Calculated properties

Task: estimate the PBE result for CdSnSiGeO₇ (space group P1).
Answer: electron band mass 0.29 m_0

Task: estimate the PBEsol+D3 result for a sheet of PbSiCS (space group R3m) (1 layer).
Answer: electron band mass 0.24 m_0

Q: What does PBE+D3(BJ) give for MoSeTe (space group P6₃mc)?
A: The electron band mass is 0.49 m_0.

Q: What does PBEsol give for MgSnPbBr₆ (space group P312)?
A: The electron band mass is 0.34 m_0.

Q: What does GFN1-xTB (tight binding) give for ordered Na₀.₅Li₀.₅Ag₄Cl₅ (space group P1̄) (remark: doubtful: it relaxed to a cell whose proportions differ from the given one's by over 8%)?
A: The electron band mass is 1.85 m_0.

Task: estimate the WC result for ordered AlAs₀.₄P₀.₂Sb₀.₄ (space group C2) (remark: doubtful).
Answer: electron band mass 0.32 m_0

Q: What does LDA give for MgSiO3 (space group C2/m)?
A: The electron band mass is 0.42 m_0.

Task: estimate the r²SCAN result for HfZrTiGeO₈ (space group I4̄).
Answer: electron band mass 2.33 m_0

Task: estimate the PBE result for Bi2AlGaO6 (space group R3).
Answer: electron band mass 0.52 m_0

Q: What does r²SCAN give for ordered HfSnTe₀.₅S₁.₅Se₂ (space group P1)?
A: The electron band mass is 0.57 m_0.

Task: estimate the PBEsol result for SnGe₂S₅O (space group P1).
Answer: electron band mass 0.38 m_0

Q: What does PBE give for HfSiC₂ (space group R3m) (remark: doubtful)?
A: The electron band mass is 0.47 m_0.

Q: What does PBEsol give for Ga3Al2P4As (space group Cm) (remark: doubtful)?
A: The electron band mass is 0.35 m_0.

Q: What does PBE+D3(BJ) give for an isolated sheet of Cu₂WS₂Se₂ (space group Cmm2) (1 layer)?
A: The electron band mass is 1.17 m_0.

Task: estimate the PBE+D3(BJ) result for an isolated sheet of ordered SnPtS₃.₅Se₀.₅ (space group Cm) (2 layers).
Answer: electron band mass 0.76 m_0

Task: estimate the LDA result for LiNbS3 (space group R3c).
Answer: electron band mass 0.58 m_0

Task: estimate the r²SCAN result for SnGe2N4 (space group P21/m).
Answer: electron band mass 0.20 m_0

Task: estimate the LDA result for a sheet of PbI2 (space group Cmce) (2 layers).
Answer: electron band mass 0.25 m_0

Task: estimate the LDA result for an isolated sheet of Bi₂Te₃ (space group R3̄m) (3 layers).
Answer: electron band mass 0.08 m_0

Q: What does PBE+D3(BJ) give for ordered WS₀.₅Se₁.₅ (space group P2₁/m) (remark: doubtful)?
A: The electron band mass is 0.47 m_0.

Task: estimate the LDA result for RbAlHf2S5O (space group Amm2) (remark: doubtful).
Answer: electron band mass 0.55 m_0

Q: What does GFN1-xTB (tight binding) give for SnSi₄GeC₆ (space group Cm)?
A: The electron band mass is 0.45 m_0.

Q: What does WC give for BiScSb₂Se₂Te₄ (space group Pm)?
A: The electron band mass is 0.40 m_0.

Q: What does r²SCAN+D4 give for an isolated sheet of AlSe (space group C2/m) (1 layer)?
A: The electron band mass is 0.35 m_0.

Task: estimate the PBE+D3(BJ) result for an isolated sheet of NiTiCl₆ (space group R3) (2 layers) (remark: doubtful).
Answer: electron band mass 6.67 m_0

Q: What does PBE give for ordered CsAuBr₁.₅Cl₁.₅ (space group Fmm2)?
A: The electron band mass is 0.31 m_0.

Task: estimate the PBEsol result for ordered Mg₀.₇₅Zn₀.₁₂₅Cd₀.₁₂₅O (space group Cm).
Answer: electron band mass 0.29 m_0

Task: estimate the PBE result for BaCaPt₃O₈ (space group R3m).
Answer: electron band mass 1.96 m_0

Q: What does r²SCAN+rVV10 give for an isolated sheet of InGa₂Se₂S (space group Cm) (2 layers)?
A: The electron band mass is 0.18 m_0.

Q: What does PBE give for ordered Ge₀.₅Sn₀.₂₅Si₀.₂₅O₂ (space group P1)?
A: The electron band mass is 0.63 m_0.

Task: estimate the PBE+D3(BJ) result for a sheet of Bi3SbSeTe5 (space group Cm) (1 layer).
Answer: electron band mass 0.10 m_0

Task: estimate the r²SCAN+D3(BJ) result for a sheet of PbHgTe2 (space group R3m) (3 layers).
Answer: electron band mass 0.07 m_0